At the HSE06 level, a carbon-for-fluorine substitution in α-AlF₃ (R-3c, #167) shows a shortest C–Al bond length, q = -3 of 1.96 Å and a C dopant offset from the lattice site at q = -3 of 1.01 Å.